Crystal	Symmetry	Case	Functional	Remark	Result
enargite-type Cu<sub>3</sub>PSe<sub>4</sub>	-	Te incorporated on the P sublattice, substitution level 1/4	PBEsol	-	energy of substitution 1.13 eV
Sr2Ag2ZrS5	C2/m	(010) surface, 7.7 Å film	HISS	-	VBM depth below vacuum 6.41 eV
Ta4Mo3	R-3m	(0001) surface, 6.5 Å film	WC	doubtful	density of states N(E) averaged over approximately E<sub>F</sub> ± 0.2 eV 1.307 states/eV per atom
CoNiCuSi	F-43m, no. 216	Ir incorporated on the Co sublattice, substitution level 1/8	HSE06	doubtful: it includes the strain energy of another functional's geometry	energy of substitution -0.60 eV
Cs<sub>3</sub>AuGe<sub>4</sub>	Pmmn, no. 59	(001) surface plane, 12.2 Å thick film	PBEsol	-	VBM depth below vacuum 2.98 eV
Cs<sub>2</sub>PdTeO<sub>6</sub>	P-3m1, no. 164	(11-20) surface plane, 9.6 Å thick film	HSE06	-	conduction band minimum below the vacuum level 3.83 eV
GeSi2	I41/amd	(110) surface, 12.4 Å film, hydrogen-capped	PBEsol	-	VBM depth below vacuum 4.79 eV
Y<sub>2</sub>FeAl<sub>6</sub>	Fm-3m, no. 225	-	LDA	doubtful: it includes the strain energy of another functional's geometry	E<sub>f</sub> -0.48 eV atom⁻¹
Au<sub>3</sub>GaSn	P2<sub>1</sub>/m, no. 11	(001) surface plane, 8.6 Å thick film	r2SCAN+SOC	doubtful: it includes the strain energy of another functional's geometry	specific surface energy 0.63 J m-2
SiSSe	P2<sub>1</sub>/c, no. 14	-	rVV10	-	atomic volume 25.3 Å³/atom
CsH<sub>2</sub>N	P2<sub>1</sub>/m, no. 11	(110) surface plane, 9.6 Å thick film	HSE06	-	distance between the top and bottom atomic planes of the slab 8.631 angstrom; smallest interatomic separation 1.022 angstrom
rhombohedral MgLaSc2Pd4	R-3m	-	PBEsol	-	density of states N(E) averaged over approximately E<sub>F</sub> ± 0.4 eV 0.643 states/eV per atom
Ta2NbSe12I	P-421c	-	PBEsol	doubtful: the cells may differ in a second way, such as a distortion that only some of them made, so their differences needn't come from the stated change	ΔE<sub>mix</sub> vs. P4/mnc Nb<sub>3</sub>Se<sub>12</sub>I and P4/mnc Ta<sub>3</sub>Se<sub>12</sub>I -4.61 meV atom⁻¹
Mg2Zn3S2Te3	R3m	(11-20) surface, 8.4 Å film	PBEsol	-	specific surface energy 0.30 J m-2
InGa<sub>4</sub>Al<sub>3</sub>P<sub>8</sub>	P-42m, no. 111	Sb incorporated on the P sublattice (next to 1 Al, 2 Ga and 1 In), substitution level 1/16	PBEsol	-	energy of substitution 1.08 eV
Nb<sub>5</sub>W<sub>4</sub>Al	P4/mmm, no. 123	(101) surface plane, 12.7 Å thick film	r2SCAN+SOC	-	density of states N(E) averaged over approximately E<sub>F</sub> ± 0.2 eV 0.771 states/eV per atom
I	P2/c, no. 13	neutral vacancy (site 1 of 2), 32-atom supercell	rVV10	-	average outward displacement of the defect's nearest neighbors -0.090 angstrom; max. displacement of host atoms 0.280 angstrom
TiIrO4	I41md	(110) surface, 4.6 Å film	r2SCAN	-	average nearest-neighbour interatomic distance 1.840 angstrom; distance between the top and bottom atomic planes of the slab 4.308 angstrom; smallest interatomic separation 1.809 angstrom
BaIrAl<sub>2</sub>In<sub>2</sub>	Pmc2<sub>1</sub>, no. 26	-	r2SCAN	-	theoretical density 7.163 g/cc; average nearest-neighbour interatomic distance 2.783 angstrom; a-axis lattice constant 4.195 angstrom; b lattice parameter 7.814 angstrom; lattice parameter c 8.673 angstrom; mean In–neighbor distance (2 nearest neighbors) 2.759 angstrom
Ti<sub>2</sub>NbSn	Fm-3m, no. 225	neutral Ti vacancy defect, 32 atoms per supercell, pure elements as reference	HSE06	doubtful: it includes the strain energy of another functional's geometry	defect formation enthalpy ΔH<sub>f</sub> 2.12 eV
PdSnSe3	C2/m	neutral Sn vacancy, 30-atom cell, from the pure elements	LDA	doubtful: it includes the strain energy of another functional's geometry	defect formation enthalpy ΔH<sub>f</sub> 3.05 eV
Mg<sub>3</sub>Cd<sub>3</sub>S<sub>4</sub>Te<sub>2</sub>	P3m1, no. 156	Br incorporated on the Te sublattice (next to 3 Cd and 1 Mg), substitution level 1/8	HSE06	doubtful: it includes the strain energy of another functional's geometry	energy of substitution 0.25 eV
RuPtZnAl	F-43m, no. 216	neutral Al antisite on the Ru site, 32-atom supercell	BEEF-vdW	-	density of states N(E) averaged over approximately E<sub>F</sub> ± 0.4 eV 0.265 states/eV per atom
Sc<sub>2</sub>Pd<sub>4</sub>ZnIn	R-3m, no. 166	(10-10) surface plane, 3.9 Å thick film	HSE06	-	density of states N(E) averaged over approximately E<sub>F</sub> ± 0.2 eV 0.443 states/eV per atom
BaMgSi	Pnma, no. 62	(010) surface plane, 9.5 Å thick film	PBEsol	-	specific surface energy 0.81 J m-2
AgGaSTe	Cc	(010) surface, 12.7 Å film	LDA	-	VBM depth below vacuum 5.53 eV
Cs<sub>2</sub>La<sub>2</sub>SSe<sub>3</sub>	P3m1, no. 156	-	HSE06	-	calculated largest energy gap near the Fermi level 2.995 eV; calculated gap between the highest occupied and lowest unoccupied levels 2.995 eV
BaRh<sub>3</sub>Ge<sub>2</sub>	P6/mmm, no. 191	As incorporated on the Ge sublattice, substitution level 1/12	PBEsol	-	energy of substitution -0.04 eV
ZrTiSe<sub>3</sub>Te	P3m1, no. 156	-	r2SCAN	doubtful	density of states N(E) averaged over approximately E<sub>F</sub> ± 0.4 eV 0.248 states/eV per atom
ThCr2Si2-type SrCo2Si2	I4/mmm	neutral Si-on-Co antisite, 25-atom cell, from the pure elements	r2SCAN	-	defect formation enthalpy ΔH<sub>f</sub> 1.37 eV
FeIn<sub>2</sub>O<sub>4</sub>	I4<sub>1</sub>/amd, no. 141	neutral In antisite on the Fe site, 28-atom supercell	PBEsol	-	density of states N(E) averaged over approximately E<sub>F</sub> ± 0.4 eV 0.372 states/eV per atom; spin polarization near E<sub>F</sub> -86.77 %; total magnetic moment per cell 12.05 μ_B; maximum local spin moment 3.377 μ_B
RbCdCrCl<sub>6</sub>	P312, no. 149	Ti incorporated on the Cr sublattice, substitution level 1/6	PBEsol	-	energy of substitution -1.92 eV